r2SCAN gives Rh6LaGe3As [P-6m2] an unscreened Drude plasma frequency ħω_p of 3.27 eV, a lowest bare plasma energy over all polarisations of 3.02 eV, a position of the lowest plasmon resonance of 16.89 eV, a fraction of incident sunlight absorbed by an opaque specimen of 47 %, a VLT (10 nm film) of 22 % and a hyperbolic bandwidth of 0.00 eV. r2SCAN predicts that intermetallic LaPtCuSn2 [P4/nmm] has an unscreened Drude plasma frequency ħω_p of 4.97 eV, a lowest bare plasma energy over all polarisations of 4.14 eV, a position of the lowest plasmon resonance of 12.96 eV, a fraction of incident sunlight absorbed by an opaque specimen of 44 %, a VLT (10 nm film) of 30 % and a hyperbolic bandwidth of 0.00 eV. r2SCAN predicts that the calcium rhodium germanide Ca3Rh2Ge4 [C2/m] has an unscreened Drude plasma frequency ħω_p of 3.12 eV, a lowest bare plasma energy over all polarisations of 2.32 eV, a position of the lowest plasmon resonance of 15.01 eV, a fraction of incident sunlight absorbed by an opaque specimen of 49 %, a VLT (10 nm film) of 30 % and a hyperbolic bandwidth of 0.00 eV. r²SCAN+U gives the strontium titanium tantalum oxide Sr4Ti3TaO12 [Im-3m] an unscreened Drude plasma frequency ħω_p of 2.40 eV, a position of the lowest plasmon resonance of 1.12 eV, an above-plasmon transparency window width of 2.71 eV, a fraction of incident sunlight absorbed by an opaque specimen of 79 %, a VLT (10 nm film) of 96 % and an average interband ε₂ between 800 and 2500 nm of 0.08. r2SCAN gives intermetallic CaScPt2Ga2 [P-3m1] an unscreened Drude plasma frequency ħω_p of 5.19 eV, a lowest bare plasma energy over all polarisations of 3.85 eV, a position of the lowest plasmon resonance of 13.19 eV, a plasmonic FOM (−Re ε/Im ε) at 633 nm of 0.21, a fraction of incident sunlight absorbed by an opaque specimen of 41 % and a VLT (10 nm film) of 40 %. r2SCAN gives the calcium iridium aluminum silicide Ca2Ir4AlSi3 [P-4m2] an unscreened Drude plasma frequency ħω_p of 4.08 eV, a lowest bare plasma energy over all polarisations of 3.24 eV, a position of the lowest plasmon resonance of 18.91 eV, a plasmonic FOM (−Re ε/Im ε) at 633 nm of 0.17, a fraction of incident sunlight absorbed by an opaque specimen of 42 % and a VLT (10 nm film) of 30 %. r2SCAN predicts that the palladium platinum arsenide PdPt5As [P4/mmm] has an unscreened Drude plasma frequency ħω_p of 5.78 eV, a lowest bare plasma energy over all polarisations of 5.65 eV, a plasmonic FOM (−Re ε/Im ε) at 633 nm of 0.35, a fraction of incident sunlight absorbed by an opaque specimen of 32 %, a VLT (10 nm film) of 21 % and a hyperbolic bandwidth of 0.00 eV. r2SCAN predicts that YNi5Ge2 [Immm] has an unscreened Drude plasma frequency ħω_p of 3.16 eV, a lowest bare plasma energy over all polarisations of 2.81 eV, a position of the lowest plasmon resonance of 16.85 eV, a plasmonic FOM (−Re ε/Im ε) at 633 nm of 0.48, a fraction of incident sunlight absorbed by an opaque specimen of 38 % and a VLT (10 nm film) of 29 %. r2SCAN predicts that intermetallic Tb3Zn11 [Immm] has an unscreened Drude plasma frequency ħω_p of 4.13 eV, a lowest bare plasma energy over all polarisations of 3.43 eV, a position of the lowest plasmon resonance of 13.40 eV, a plasmonic FOM (−Re ε/Im ε) at 633 nm of 0.42, a fraction of incident sunlight absorbed by an opaque specimen of 37 % and a VLT (10 nm film) of 23 %. r2SCAN gives V2Nb2GeSi [P4mm] an unscreened Drude plasma frequency ħω_p of 3.34 eV, a lowest bare plasma energy over all polarisations of 3.17 eV, a position of the lowest plasmon resonance of 20.13 eV, a fraction of incident sunlight absorbed by an opaque specimen of 42 %, a VLT (10 nm film) of 18 % and a hyperbolic bandwidth of 0.00 eV. r2SCAN predicts that intermetallic LaZr2Cu [P4mm] has an unscreened Drude plasma frequency ħω_p of 3.71 eV, a lowest bare plasma energy over all polarisations of 2.60 eV, a position of the lowest plasmon resonance of 12.72 eV, a plasmonic FOM (−Re ε/Im ε) at 633 nm of 0.36, a fraction of incident sunlight absorbed by an opaque specimen of 35 % and a VLT (10 nm film) of 23 %. r²SCAN+U gives the yttrium copper rhodium oxide YCu3Rh4O12 [Im-3] an unscreened Drude plasma frequency ħω_p of 1.51 eV, a fraction of incident sunlight absorbed by an opaque specimen of 68 %, a VLT (10 nm film) of 37 % and an average interband ε₂ between 800 and 2500 nm of 5.5.